r2SCAN+rVV10 predicts that AgBiP2Se6 in bilayer form has a normal stiffness of 40.9 GPa/nm, a shear stiffness of 18.1 GPa/nm and a gap between the layers' outermost nuclei of 3.080 Å. HSE06 + SOC predicts that a GaAs0.1875P0.8125/aluminum phosphide heterostructure grown on AlP(001) has an electron barrier from the first layer into the second of -0.598 eV, a hole barrier from the first layer into the second of 0.749 eV, a computed first layer's gap of 2.100 eV and a computed second layer's gap of 2.250 eV. r2SCAN+rVV10 gives cubic hafnium oxide (110) on a rhombohedral gallium oxide (01-12) substrate a work of separation of 2.16 J/m², a shortest distance across of 1.88 Å and an interface dipole of -1.00 eV. r2SCAN gives substitutional P on the Ge/Si site at the C49-TiSi2(010)/Si0.5Ge0.5(001) interface (0.81×10¹⁴ per cm²) (remark: the reference site may not be converged; an idealized interface; this method failed its lab check) a segregation energy (from the interior of Si0.5Ge0.5) of -1.67 eV and a segregation energy (from the interior of C49-TiSi2) of -1.05 eV. r2SCAN with HSE06 band edges predicts that the vanadium disilicide/silicon(111) contact, with Pt segregated at the interface (remark: this method failed its lab check) has an electron barrier of 0.61 eV and a hole barrier of 0.51 eV. r2SCAN+rVV10 with HSE06 band edges predicts that the 6H silicon carbide (0001)B/rhombohedral boron subphosphide (0001) interface has a valence offset (film less substrate) of -0.06 eV and a conduction offset (film less substrate) of -0.35 eV. r2SCAN with hybrid band edges gives Sc0.9Y0.1O1.5 on a gallium nitride substrate (remark: a learned potential made the glass; this method failed a lab check: barrier for electrons) an electron barrier of 1.642 eV. r2SCAN+rVV10 gives Pm-3m Ti3AlN(100) on P4/n SrBr2(001) a shortest distance across of 2.58 Å and an interface dipole of 0.68 eV. r2SCAN+rVV10 with HSE06 band edges predicts that single-layer gallium(II) sulfide supported on titanium disulfide (remark: this method failed a lab check: a barrier's change between two contacts, against spectra) has an electron barrier of 2.275 eV and a hole barrier of 0.999 eV. r2SCAN gives crystalline V3HfN4 on amorphous HfO2 with 7 O/nm² between them (remark: a learned potential made the glass; this method failed its lab check) an effective work function of 5.655 eV. r2SCAN+rVV10 with HSE06 band edges predicts that a trigonal silicon ditelluride (10-10)/tetragonal zinc silicon arsenide (110) stack (remark: this method failed a lab check: a barrier's change between two metals on one substrate) has an electron barrier of 1.26 eV and a hole barrier of 0.43 eV. HSE06 gives the chalcopyrite magnesium germanium arsenide (100)/tetragonal cadmium tin phosphide (100) interface, lattice match 2 (remark: not checked against measurements) a valence offset (film less substrate) of 0.03 eV and a conduction offset (film less substrate) of 0.36 eV. r2SCAN predicts that an interstitial Na atom at the Si0.5Ge0.5-on-Si(111) interface (1.95×10¹⁴ per cm²) (remark: the alloy is an ordered stand-in) has a segregation energy (from the interior of Si) of -0.24 eV, a segregation energy (from the interior of Si0.5Ge0.5) of -0.02 eV and a partition energy (inside Si0.5Ge0.5 less inside Si) of -0.22 eV. r2SCAN+rVV10 predicts that molybdenum(110)/Si-ended pentatungsten trisilicide (110) (W5Si3 type) (remark: this method failed its lab check) has a work of separation of 4.26 J/m², a work of adhesion (at most twice the metal's surface energy) of 4.26 J/m² and a contact angle of 75 degrees. r2SCAN+rVV10 gives P63mc InN(11-20) on F-43m CdS(110) a work of separation of 0.85 J/m², a shortest distance across of 2.21 Å and an interface dipole of -0.53 eV. r2SCAN+rVV10 predicts that cubic neodymium monoselenide (100) on a trigonal CaCd2P2(10-11) substrate (remark: this method failed a lab check: work of separation) has a work of separation of 0.81 J/m².